Computed values

HSE06 hybrid DFT predicts that the (101) surface plane of Ca3Ga2O6 (space group I4/mmm) (7.4 Å thin film) has an ionisation energy of 6.3 eV. r2SCAN meta-GGA predicts that the (11-20) surface plane of BaCoF6 (space group R-3m) (7.3 Å thin film) has an ionisation energy of 8.9 eV. r²SCAN+D3(BJ) gives a sheet of Li2TeCl6 (space group P-31m) (3 layers) an ionisation energy of 7.5 eV. HSE06 hybrid DFT predicts that LaIrPd (space group Imma) has a bulk modulus K of 148 GPa. HSE06 hybrid DFT gives Sr2AgGa (space group P21/m) a density of states N(E) averaged over approximately E_F ± 0.4 eV of 0.554 states/eV per atom. DFT (PBEsol) gives the (11-20) surface plane of Sc2SiSe (space group R-3m) (11.3 Å thin film) a density of states N(E) averaged over approximately E_F ± 0.2 eV of 0.411 states/eV per atom. HSE06 hybrid DFT gives a Mn substitutional on Ru in Ba3Ru2NiO9 (space group P-3m1) (1/4 substitution) (remark: not the ground state) a substitutional energy of -0.2 eV. HSE03 gives the (001) surface of FeCo4Ni7 (space group P-1) (18.0 Å film) a net magnetic moment μ of 1.4 μB/atom. HISS predicts that the (10-11) surface plane of ScPt3Ga3 (space group R-3) (11.0 Å thin film) has a work function Φ of 4.4 eV. DFT (PBEsol) gives a Se substitutional on Br in Cs2TlTiBr6 (space group I4/mmm) (1/18 substitution) a calculated largest gap near E_F of 1.453 eV and a calculated occupied-unoccupied gap of 0.000 eV. rVV10 gives As substituting for P in Y4PSe2S (space group P2/m) (1 in 4) a density of states N(E) averaged over approximately E_F ± 0.4 eV of 0.391 states/eV per atom. PET-OMat-S (machine-learned potential) gives ordered Mg0.5Cd0.5Te (space group P4/mmm) a volume of 28 Å³/atom.